Computed values

| Compound | Space group | System | Functional | Remark | Result |
|---|---|---|---|---|---|
| amorphous indium-zinc oxide (1:1 In:Zn) | - | Zn atom (bonded to 4 O; to 5 O without the defect; 2.29 Å from the defect) at an O vacancy (charge 0; the missing O was bonded to 1 In and 3 Zn; nearest metals In at 1.9 Å, Zn at 2.0 Å, Zn at 2.3 Å, Zn at 2.4 Å and In at 2.9 Å) | LAK on r2SCAN geometries | such values missed their lab check; a learned potential made the glass; it may ionize in a larger cell | zinc-67 quadrupolar coupling C_Q 28.9 MHz |
| gaseous Mo(C2Me2)(CO)5 | - | name: (2-butyne)pentacarbonylmolybdenum | G0W0@ωB97X-D3(BJ)//ωB97X-D3(BJ) | not checked against measurements | BE of occupied level 13 (levels counted from the highest, degeneracies grouped) 16.1 eV; BE of occupied level 14 (levels counted from the highest, degeneracies grouped) 16.8 eV; BE of occupied level 15 (levels counted from the highest, degeneracies grouped) 18.0 eV; BE of occupied level 16 (levels counted from the highest, degeneracies grouped) 18.5 eV; BE of occupied level 17 (levels counted from the highest, degeneracies grouped) 18.9 eV; BE of occupied level 18 (levels counted from the highest, degeneracies grouped) 22.5 eV |
| Cp adsorbed on Si-terminated PtSi(011) (axes b < a < c) precovered with 15.8 Si per nm² | - | 1.58 nm² cell | rev-vdW-DF2 | the search may have missed a lower arrangement of the layer | d_min(C–Si), adsorbate C to surface Si 1.94 Å; longest carbon-carbon bond length in the adsorbate 1.57 Å |
| shorted MIM capacitor with a wurtzite GaN(0001) dielectric and Nb(110) electrodes | - | 8 cation planes thick, bcc Nb strained to fit the film, single domain, planes counted from the interface that the polarization points away from | r2SCAN+rVV10 | not checked against measurements; an electrode reconstructed; an interface reacted | DOS at the Fermi level in cation layer 7 0.033 per eV per cation; DOS at the Fermi level in cation layer 8 0.11 per eV per cation |
| a-La2Si2O7 | - | one N2 molecule, at one cell's bottleneck, centred 1.9 Å from the nearest atom of the undisturbed glass, closest contact N to O 2.39 Å | transition-state theory on r2SCAN+rVV10 | not checked against measurements; a learned potential made the glass; bonds of the glass change; what the saddle joins is unconfirmed; a lower path may be missing; the top is approximate, as no saddle converged; uncertain by an order of magnitude or more; a real film may be far more permeable | decadic logarithm of the gas permeability coefficient in mol·m⁻¹·s⁻¹·Pa⁻¹ for that cell at infinite dilution and 25 °C -53.8; decadic logarithm of the gas permeability coefficient in mol·m⁻¹·s⁻¹·Pa⁻¹ for that cell at infinite dilution and 200 °C -39.8; decadic logarithm of the gas permeability coefficient in mol·m⁻¹·s⁻¹·Pa⁻¹ for that cell at infinite dilution and 400 °C -32.7; decadic logarithm of the gas permeability coefficient in mol·m⁻¹·s⁻¹·Pa⁻¹ for that cell at infinite dilution and 900 °C -25.4 |
| a single Pd adatom at a B step (with a triangular microfacet) of Cu(111) | - | - | transition-state theory on r2SCAN+rVV10 | this method missed its lab check on barriers; the prefactor is assumed, and may be tenfold off | push-out rate per path for descending the step at 25 °C 3.9e+10 s⁻¹; push-out rate per path for descending the step at 100 °C 8.4e+10 s⁻¹ |
| gas-phase ligand exchange Pt(CH3)3Cp + AlCl3 → Pt(CH3)3Cl + AlCpCl2 | - | - | transition-state theory with Eckart tunneling on ωB97M-V//ωB97X-D3(BJ) | not checked against measurements; in ωB97M-V at 300 °C it's limited by the products' separation, so only an upper bound; overstated, as the saddle lies below the reactants | log₁₀ reaction probability per collision (100 °C, high-pressure limit) -12.4; log₁₀ reaction probability per collision (200 °C, high-pressure limit) -9.5; log₁₀ reaction probability per collision (300 °C, high-pressure limit) -7.6; log₁₀ reaction probability per collision (400 °C, high-pressure limit) -6.4 |
| one Br atom on free-standing graphene with a divacancy whose 4 rim atoms are replaced by N and O in turn | - | - | r2SCAN+rVV10 | r2SCAN+rVV10 missed the one such barrier measured; bonds of the sheet break open; the atom probably desorbs more easily than it passes | energy barrier for passing through the sheet from the landing site 3.18 eV |
| the reaction CHCC* → CH* + C2* on Si/Ti-terminated Ti5Si3(0001) | - | - | harmonic transition-state theory on rev-vdW-DF2 | this method missed its lab check on barriers; the program warned about an electronic state | base-10 logarithm of the forward reaction rate constant in s⁻¹ at 200 °C -1.8; base-10 logarithm of the forward reaction rate constant in s⁻¹ at 300 °C 0.8; base-10 logarithm of the forward reaction rate constant in s⁻¹ at 400 °C 2.7 |
| orthorhombic Rh1 Si1 | Pnma, no. 62 | antisite disorder, long-range order parameter 0.50, where 1 is ordered and 0 random | GGA-PBEsol | the lattice partly rebuilt itself on relaxing; a cell changed shape, which a film might not allow; not fully relaxed | d_min(Rh–Rh) 2.56 Å; shortest Rh–Si distance 2.23 Å; d_min(Si–Si) 2.26 Å |
| amorphous In-Ga oxide (In:Ga = 1:1) | - | O atom (bonded to 4 In; 2.73 Å from the defect) at an O vacancy with one H 2.5 Å away (charge -1; as H on metal; the missing O was bonded to 3 In; the metals nearest to the vacant site are In at 1.6 Å, In at 1.9 Å, In at 2.2 Å, Ga at 3.2 Å and In at 3.5 Å) | r²SCAN | such values missed their lab check; a learned potential made the glass; metals trap two of the electrons, and in HSE06 such forms are almost never as stable as charge +1 | ¹⁷O quadrupole coupling constant (C_Q) -2.86 MHz; quadrupolar asymmetry 0.48 |
| isolated graphene monolayer | - | one impact of a neutral 15 eV Ar atom, incident along the normal, on a line that passes 1.10 Å from C at the top and 1.11 Å from C at the top, slab at 0 K, depths below the host's highest atom, negative above it | r2SCAN molecular dynamics | one trajectory, not a mean | projectile depth d(t = 1.3 fs) -3.24 Å; projectile depth d(t = 9 fs) -2.59 Å; projectile depth d(t = 16.9 fs) -1.95 Å; projectile depth d(t = 27.2 fs) -1.34 Å; projectile depth d(t = 29.7 fs) -1.27 Å; projectile depth d(t = 63.5 fs) -1.73 Å |
| low-density a-InGaZnO4 (ρ = 4.75 g/cm³) | - | In atom (bonded to 5 O; to 6 O without the defect; 1.98 Å from the defect) at an O vacancy (charge +2; the missing O was bonded to 3 In and 1 Ga; nearest metals In at 2.0 Å, In at 2.2 Å, Ga at 2.4 Å, In at 2.8 Å and Zn at 3.6 Å) | HSE06 on r2SCAN geometries | such values missed their lab check, which had only other elements; a learned potential made the glass; includes a lasting rearrangement of the glass | quadrupole coupling constant C_Q of ¹¹⁵In 391 MHz |
| vdW bilayer of In2Te3 with α-In2Se3-type layers stacked AbBcA BaCcB and their four-coordinate sides pointing away from each other | - | sites lettered from the bottom, anions in capitals | rev-vdW-DF2 with spin-orbit coupling | not checked against measurements; a layer's own planes slip at some shifts, so it may keep its form only by symmetry | interlayer electrostatic potential difference (top minus bottom, averaged over each layer's atoms) 71.7 mV |
| Ru in place of one Mo atom 4.6 Å below the Mo/Si-terminated tetragonal MoSi2(110) surface | - | - | rev-vdW-DF2 | - | z(Ru) − z(top atoms of clean surface) -4.58 Å; Ru off-centering distance 0.02 Å; distance between Ru and the closest Si atom 2.61 Å; distance between Ru and the closest Mo atom 3.17 Å; Bader net atomic charge Q(Ru) -0.65 e; maximum displacement of the host atoms 0.05 Å |
| a-GeSe2 | - | one NH3 molecule, at one cell's bottleneck, centred 2.26 Å from the nearest atom of the undisturbed glass, closest contact H to Se 2.66 Å | PBE0-D3(BJ) on r2SCAN+rVV10 geometries | not checked against measurements; a learned potential made the glass; one of the path's saddles is unconfirmed, so the barrier may be too low; a lower path may be missing | overall permeation barrier along the optimal minimum-energy path (MEP) through the glass, referenced to the isolated gas species 0.23 eV; E_TS − E_min for diffusion (TS: highest point of the easiest path through the glass, min: lowest-energy site) 1.24 eV |